Simulation summary

Q: What does rev-vdW-DF2 give for an ordered monolayer of the phosphonic acid C18H39O3P (R-PO(OH)2 → RPO3H* + ½ H2, R = octadecyl) on (110) face of bare copper (4.46 molecules/nm², 2 per cell) (remark: this kind of calculation missed its lab check; such tilts were far too large)?
A: The avg. tail tilt vs. surface normal is 42 deg.

Task: estimate the PBEsol result for the band of the rock of CH3 bonded to O (4 modes per cell) at the reacting site after the step O-Hf(OMe)3* + H2S → O-Hf(OMe)2(SH)* + MeOH (earlier: Hf(OMe)4 monomer binds at O-H and loses OMe as MeOH) on α-cristobalite SiO2(101) with 4.9 single silanols per nm² (1.6 nm² cell) (remark: such values missed their lab check in r2SCAN+rVV10; the product may have lower forms).
Answer: harmonic band position averaged over modes with intensities as weights 1133 1/cm